According to r²SCAN+rVV10//rev-vdW-DF2, loss of CH₃ from adsorbed AlH(CH₃)₂, giving AlH(CH₃)* and CH₃*, on Al-terminated Al₃Ta(110) already carrying 3.6 N(CH₃)₂ per nm² (slab area 1.4 × 10⁻¹⁴ cm² per cell) (remark: this method puts whole depositions too far uphill; an adsorbed state may be short-lived) has a surface reaction energy ΔE, each adsorbate in its own cell of -0.49 eV. According to optB88-vdW//rev-vdW-DF2, cleavage of hydrogen from surface-bound CH₃CHO, with CH₃CO and H both staying adsorbed, on NiAl(100) terminated by aluminum (remark: not checked against measurements) has a surface reaction energy ΔE, each adsorbate in its own cell of -0.35 eV. At the r²SCAN on r²SCAN+rVV10 geometries level, the reaction Si-O + H2 → Si-H + H-O of one molecule with one Si-O bond in compacted amorphous SiO₂ (single site chosen for a low-energy product: bond length 1.65 Å, Si under attack with 4 O neighbors, departing O with 2 Si neighbors and a bond angle of 124°) (remark: the same calculation in r2SCAN+rVV10 missed its lab check on reaction energies; the glass is a bond-switching model) shows an overall reaction energy from the free gas molecule and guest-free glass to the product (negative if downhill) of 0.40 eV. According to r²SCAN+rVV10//rev-vdW-DF2, the reaction AlH(Me-amd)* → Al(Me-amd)* + H* on Cu(111) (Me-amd: N,N'-dimethylacetamidinate) (remark: this method puts whole depositions too far uphill) has a surface reaction energy ΔE, each adsorbate in its own cell of -0.09 eV. At the optB88-vdW//rev-vdW-DF2 level, the reaction SiH₂I₂* → SiH₂I* + I* on Si-terminated CoSi₂(111) precovered with 1.3 iPr-amd per nm² (1.49 nm² cell, iPr-amd: N,N'-diisopropylacetamidinate) (remark: not checked against measurements) shows a surface reaction energy ΔE, each adsorbate in its own cell of -1.15 eV. At the HSE06-D3(BJ)//r²SCAN+rVV10 level, the etch step *YF3 + *O + HF(g) + HF(g) → *YF3-F + *O-H + HF(g) (HF splitting its H-F bond over YF3 and O, with a second HF as the proton's relay) on fluorinated C-type Y₂O₃(111), 9.3 F per nm² (simulation box with 1.94 nm² in-plane area) (remark: not checked against measurements; an adsorbed atom ends beneath the surface; the surface has many forms, and lower ones may exist) shows a ΔE_rxn (separated reactants → separated products, best site found) of -0.62 eV. At the RPBE//rev-vdW-DF2 level, the CH₃C* → CH₃* + C* step on the mixed Mo/Si-terminated (110) surface of tetragonal MoSi₂ (remark: not checked against measurements) shows a surface reaction energy ΔE, each adsorbate in its own cell of 1.07 eV. According to RPBE//rev-vdW-DF2, the step NH₂* + O* → NH* + OH* on θ-CuAl₂(101) terminated by Al/Cu (remark: not checked against measurements) has a surface reaction energy ΔE, each adsorbate in its own cell of 0.46 eV. According to rev-vdW-DF2, Ni(tmeda)Cl₂* + AlI₂* → Ni(tmeda)Cl* + AlClI₂* over Al-terminated Ni₂Al₃(101̄1) (tmeda: tetramethylethylenediamine) (remark: this method puts whole depositions too far uphill) has a surface reaction energy ΔE, each adsorbate in its own cell of -0.69 eV. At the rev-vdW-DF2 on r²SCAN+rVV10 geometries level, the reaction Zn-O + H2 → Zn-H + H-O of one molecule with one Zn-O bond in ZnSnO₃ glass (lowest of all such bonds tested) (remark: the same calculation in r2SCAN+rVV10 missed its lab check on reaction energies; a learned potential made the glass; the search is unsure in glasses with a metal; reducing the cations instead may be far more favourable) shows an overall reaction energy from the free gas molecule and guest-free glass to the product (negative if downhill) of 0.38 eV. At the HSE06-D3(BJ)//r²SCAN+rVV10 level, the ligand transfer F* + SiCl3(CH3) → Cl* + SiFCl2(CH3), which hands Cl to a top Mg atom (originally bonded to 5 F) on MgF2(110) (1.58 nm² cell) (remark: not checked against measurements; the ligand ends on another atom) shows an E_rxn, isolated reactants to isolated products of -0.19 eV and an E_des(product) of 0.55 eV. At the r²SCAN+rVV10//rev-vdW-DF2 level, the reaction Hf(NH2)(Cp)* → Hf(NH2)* + (Cp)* on Hf/N-terminated HfN(100) (remark: this method puts whole depositions too far uphill) shows a surface reaction energy ΔE, each adsorbate in its own cell of 1.24 eV. At the rev-vdW-DF2//r²SCAN+rVV10 level, the etch step *SH + *SH → *S + H2S(g) (H2S forming from SH and a neighbouring SH; once the site has reacted with 2 HF) on sphalerite-type ZnS(110), clean surface (periodic surface cell, 1.22 nm² in area) (remark: not checked against measurements; the initial surface has a lower form; the initial surface may have a lower form) shows a ΔEr for forming the separated products of -0.02 eV and a ΔEr for forming the adsorbed products, before they desorb of -0.69 eV. At the PBE0-D3(BJ) on r²SCAN+rVV10 geometries level, the reaction Ga-O + HF → Ga-F + H-O of one molecule with one Ga-O bond in amorphous Ga2O3 (at one 1.78 Å bond picked for a low product, with the attacked Ga bonded to 4 O, and the leaving O to 2 Ga at an angle of 140° to the bond) (remark: the same calculation in r2SCAN+rVV10 missed its lab check on reaction energies; a learned potential made the glass; other bonds change too; the search is unsure in glasses with a metal; the molecule falls apart with no barrier; the attacked bond doesn't fully break) shows an overall reaction energy from the free gas molecule and guest-free glass to the product (negative if downhill) of -1.62 eV. At the r²SCAN+rVV10 level, the ligand transfer F* + AlCl(CH3)2 → CH3* + AlFCl(CH3), which hands CH3 to a top Sc atom (originally bonded to 5 F; already with 2 CH3 in place of as many F) on fivefold site of ScF₃(100) (periodic surface cell, 1.62 nm² in area) (remark: not checked against measurements; other bonds change too) shows an energy of reaction from the isolated reactants to the adsorbed products, without desorption of 0.15 eV. At the RPBE//rev-vdW-DF2 level, the reaction Ir(CH2CHCHCH2)(Cp)* + O* → Ir(CH2CHCHCH2)* + cyclo[CH(O)CHCHCHCH]* on Ir(100) (remark: this method puts whole depositions too far uphill) shows a surface reaction energy ΔE, each adsorbate in its own cell of -2.83 eV. At the r²SCAN+rVV10//rev-vdW-DF2 level, Cl loss from SiHCl₃* to give SiHCl₂* and Cl* on the Si-terminated (112) facet of tetragonal-phase WSi₂ already carrying 6.4 Br adatoms per nm² (slab area 1.24 × 10⁻¹⁴ cm² per cell) (remark: not checked against measurements; the surface itself rearranges; the layer rearranges into a higher form than its reference, and a lower one may exist; the layer has a lower arrangement that the search missed) shows a surface reaction energy ΔE, each adsorbate in its own cell of 0.28 eV. According to RPBE//rev-vdW-DF2, the reaction N2H4* → 2 NH2* on Mo(321) precovered with 1.2 C6H6 per nm² (1.67 nm² cell) (remark: not checked against measurements) has a surface reaction energy ΔE, each adsorbate in its own cell of -3.55 eV. At the HSE06-D3(BJ)//r²SCAN+rVV10 level, the etch step (*Si)CH3 + *Si-H → *Si-*Si + CH4(g) (CH4 leaving, with a neighbour's H; once the site has reacted with 2 H2) on 4H-SiC(0001̄):H (1 H per top C) (simulation box with 0.98 nm² in-plane area) (remark: not checked against measurements; may include the relief of strain in an etched pit; on the hexagonally stacked one of this polytype's two terraces; other bonds change too) shows an energy of reaction to the adsorbed products, before desorption of -0.84 eV. At the optB88-vdW//rev-vdW-DF2 level, the bond scission of adsorbed HCN that gives CN* and H* on platinum (111) (remark: not checked against measurements) shows a surface reaction energy ΔE, each adsorbate in its own cell of 0.22 eV. At the r²SCAN+rVV10 level, the reaction Si-O + HCl → Si-Cl + H-O of one molecule with one Si-O bond in glassy SiO_x at x = 1.5 (Si₄₄O₆₆ structural model) (averaged over 2 representative bonds) (remark: this method missed its lab check on reaction energies; the glass is a bond-switching model; at some sites the attacked bond doesn't fully break) shows an overall reaction energy from the free gas molecule and guest-free glass to the product (negative if downhill) of 0.97 eV. At the r²SCAN+rVV10//rev-vdW-DF2 level, the elementary step SiHCl₃* → SiHCl₂* + Cl* on the Ni/Si-terminated NiSi(111) surface precovered by 1.9 Me-amd nm⁻² (1.54 nm² cell, Me-amd: N,N'-dimethylacetamidinate) (remark: not checked against measurements; the layer rearranges into a higher form than its reference, and a lower one may exist; the search may have missed a lower arrangement of the layer) shows a surface reaction energy ΔE, each adsorbate in its own cell of -1.04 eV. According to optB88-vdW//rev-vdW-DF2, the elementary step Al(CH₃)₃(ads) + CuCl(ads) → Al(CH₃)₃Cl(ads) + Cu(ads) on η2-CuAl(001) (Al/Cu termination, axes b < c < a) (remark: this method puts whole depositions too far uphill) has a surface reaction energy ΔE, each adsorbate in its own cell of 0.35 eV. According to HSE06-D3(BJ)//r²SCAN+rVV10, the ligand transfer F* + SOCl2 → Cl* + SOFCl, which hands Cl to a top Al atom (originally bonded to 5 F) on 5-coordinate surface site on α-AlF₃(011̄2) (periodic surface cell, 1.92 nm² in area) (remark: not checked against measurements; the ligand ends on another atom) has an E_rxn, isolated reactants to isolated products of 0.23 eV and an E_des(product) of 0.14 eV. According to r²SCAN+rVV10, the reaction Si-O + H2 → Si-H + H-O of one molecule with one Si-O bond in Si₄O₅N₂ glass (attacked Si centre linked to 2 O and 2 N, at one 1.65 Å bond selected for a low-lying TS and product, leaving O shared by 2 Si at an angle of 91°) (remark: this method missed its lab check on reaction energies; a learned potential made the glass) has an overall reaction energy from the free gas molecule and guest-free glass to the product (negative if downhill) of -0.19 eV. At the optB88-vdW//rev-vdW-DF2 level, AlH₂(N(CH₃)₂)* → AlH(N(CH₃)₂)* + H* on Al/Ru-terminated RuAl(110) (remark: this method puts whole depositions too far uphill) shows a surface reaction energy ΔE, each adsorbate in its own cell of 0.07 eV. According to r²SCAN+rVV10, the reaction I* + H* → HI(g) (recombinative desorption) at an adatom and the nearest rest atom (Ge-I and Ge-H) on otherwise clean Si(111)-2×2 with adatoms (1.54 nm² cell) (remark: not checked against measurements) has a ΔE to the non-interacting products (reaction energy) of 1.94 eV. At the rev-vdW-DF2 level, SiH₂I₂* → SiH₂I* + I* on δ-Ni₂Si(100) (b < a < c), Ni-terminated, 13.4 Si nm⁻² precoverage (slab area 1.05 × 10⁻¹⁴ cm² per cell) (remark: not checked against measurements; the surface itself rearranges) shows a surface reaction energy ΔE, each adsorbate in its own cell of -1.59 eV. According to rev-vdW-DF2, O abstraction from HCOOH* forming CHOH* and O* on Rh(111) functionalized with 1.9 acac per nm² (1.57 nm² cell, acac: acetylacetonate) (remark: not checked against measurements) has a surface reaction energy ΔE, each adsorbate in its own cell of 0.20 eV. At the r²SCAN+rVV10//rev-vdW-DF2 level, CH₃NCH* → CH₃N* + CH* on D0₂₃ ZrAl₃(110) (Al-terminated) (remark: not checked against measurements) shows a surface reaction energy ΔE, each adsorbate in its own cell of -0.85 eV. According to HSE06-D3(BJ)//r²SCAN+rVV10, the reaction BH2* + H* → BH* + H2(g) (elimination from an adsorbed fragment; the group's H leaves with the other site's H) at two neighbouring atoms of a step's edge (Si-BH2 and Si-H) on otherwise hydrogen-covered silicon (001)-(2×1) surface with SB steps in the nonrebonded configuration (slab model with a 4.73 nm² lateral cell) (remark: not checked against measurements) has an energy of reaction to the separated products, best of the sites examined of 1.57 eV. At the PBE0-D3(BJ) on r²SCAN+rVV10 geometries level, the reaction Si-C + HBr → Si-Br + H-C of one molecule with one Si-C bond in OSG (SiCOH) with a Si-CH₂-Si to Si-O-Si ratio of 1:3 (Si₃₂C₁₆O₄₈H₃₂ cell) (for one representative 1.84 Å Si–C bond, attacked Si coordinated by 3 O and 1 C, leaving C by 2 H and 2 Si, at 110°, 110° and 110° to the breaking bond) (remark: the same calculation in r2SCAN+rVV10 missed its lab check on reaction energies; the glass is a bond-switching model) shows an overall reaction energy from the free gas molecule and guest-free glass to the product (negative if downhill) of 0.39 eV.